Simulation summary

Task: estimate the harmonic transition-state theory on RPBE//rev-vdW-DF2 result for the reaction Al(CH3)(Cp)* → Al(CH3)* + (Cp)* on Al/Sc-terminated Al3Sc(111).
Answer: log10 of the forward rate coefficient in s⁻¹ at 200 °C 12.5, log10 of the forward rate coefficient in s⁻¹ at 300 °C 12.6, log10 of the forward rate coefficient in s⁻¹ at 400 °C 12.7 and log10(k_rev/s⁻¹) at 300 °C, per site at unit coverages 4.4

Task: estimate the r²SCAN+rVV10 result for wurtzite ZnO with Mg on 33.3% of the cation sites ((0001) film at 0% biaxial strain, one quasi-random Zn32Mg16O48 cell, single domain) (remark: not checked against measurements).
Answer: elastic stiffness C11 208 GPa, elastic stiffness C12 124 GPa, elastic stiffness C13 110 GPa, elastic stiffness C33 197 GPa and elastic stiffness C44 43 GPa